First-principles data

Q: What does GGA-PBEsol give for rutile-phase TiO$_{2}$ ((110) thin film, -0.5% in-plane biaxial strain, Imma symmetry) (remark: not checked against measurements; its symmetry isn't settled)?
A: The deformation energy vs. the unstressed lattice is 2.6 meV per formula unit and the average in-plane stress σ$_{avg}$ (> 0 for tension) is -2.8 GPa.